{"formula": "ordered In0.2Ga0.8N", "sg": "I-4m2, no. 119", "xc": "GGA-PBEsol", "atomic volume [Å3/atom]": 12.1}
{"formula": "In3 P2 Sb1", "sg": "F222, no. 22", "xc": "GGA-PBEsol", "atomic volume [Å3/atom]": 28.3}